{"formula": "anatase (titanium(IV) oxide)", "case": "Co dopant on a Ti site, charge 0, spin 1/2, about C2v symmetry, nucleus: Ti with 6 O at 1.94 to 1.96 Å, 3.74 Å from the atom with the most spin, mean of 2 alike", "xc": "DFT-HSE06", "remark": "hardly checked against measurements for such a metal; a lower, rearranged state exists", "principal value of A(⁴⁷Ti) with the smallest magnitude [MHz]": -1.64, "⁴⁷Ti hyperfine matrix eigenvalue with the second-largest absolute value [MHz]": -1.70, "principal titanium-47 hyperfine parameter of greatest magnitude [MHz]": -2.74, "core contribution to A_iso(⁴⁷Ti) [MHz]": 0.21}
{"formula": "ferroelectric orthorhombic hafnium(IV) oxide", "case": "Ti–C defect pair (Ti(Hf)–C(O)), charge -1, spin 1/2, on the O site with 3 Hf at a mean 2.10 Å, about C1 symmetry, nucleus: Ti with 1 C at 1.89 Å and 6 O at 2.07 to 2.38 Å, part of the defect, 1.89 Å from the atom with the most spin", "xc": "DFT-HSE06", "remark": "transition-metal guests' couplings missed their lab check; this charge is never the stable one; much of the isotropic part may be the PAW potential's error; the electron may be partly the host's own; the orbital term is left out, and may be large", "principal value of A(⁴⁷Ti) with the smallest magnitude [MHz]": 0.13, "⁴⁷Ti hyperfine matrix eigenvalue with the second-largest absolute value [MHz]": -0.96, "principal titanium-47 hyperfine parameter of greatest magnitude [MHz]": 6.66, "core contribution to A_iso(⁴⁷Ti) [MHz]": 4.43}
{"formula": "w-aluminium nitride", "case": "Ti–Ge defect pair (Ti(Al)–Ge(Al)), charge -1, spin 1/2, about Cs symmetry, nucleus: Ti with 4 N at 1.88 to 2.20 Å and 1 Ge at 2.62 Å, part of the defect and with the most spin", "xc": "DFT-HSE06", "remark": "transition-metal guests' couplings missed their lab check; much of the isotropic part may be the PAW potential's error; the orbital term is left out, and may be large", "principal value of A(⁴⁷Ti) with the smallest magnitude [MHz]": 20.6, "⁴⁷Ti hyperfine matrix eigenvalue with the second-largest absolute value [MHz]": 21.9, "principal titanium-47 hyperfine parameter of greatest magnitude [MHz]": 63.7, "core contribution to A_iso(⁴⁷Ti) [MHz]": 50.1}
{"formula": "bixbyite diindium trioxide", "case": "Ti–N defect pair (Ti(In)–N(O)), charge +3, spin 1/2, on the In site with 6 O at a mean 2.19 Å, about C1 symmetry, nucleus: Ti with 5 O at 1.94 to 2.00 Å and 1 N at 1.97 Å, part of the defect, 1.97 Å from the atom with the most spin", "xc": "DFT-HSE06", "remark": "transition-metal guests' couplings missed their lab check", "principal value of A(⁴⁷Ti) with the smallest magnitude [MHz]": 2.76, "⁴⁷Ti hyperfine matrix eigenvalue with the second-largest absolute value [MHz]": 3.44, "principal titanium-47 hyperfine parameter of greatest magnitude [MHz]": 4.20, "core contribution to A_iso(⁴⁷Ti) [MHz]": -1.73}
{"formula": "tetragonal strontium titanium trioxide", "sg": "#140", "case": "Os dopant on a Ti site, charge -1, spin 1/2, about C4h symmetry, nucleus: Ti with 6 O at 1.90 to 1.99 Å, 3.89 Å from the atom with the most spin, mean of 4 alike", "xc": "DFT-HSE06", "remark": "hardly checked against measurements for such a metal; some of the distortion may be the host's own", "principal value of A(⁴⁷Ti) with the smallest magnitude [MHz]": 0.26, "⁴⁷Ti hyperfine matrix eigenvalue with the second-largest absolute value [MHz]": 0.93, "principal titanium-47 hyperfine parameter of greatest magnitude [MHz]": 1.73, "core contribution to A_iso(⁴⁷Ti) [MHz]": 0.15}